pyridine adsorbed on Ru(0001), with a quarter layer of O in hcp hollows (2×2), molecular adsorbate, areal density 0.99 nm⁻² by rev-vdW-DF2 → shortest adsorbate–surface N–Ru distance 2.22 Å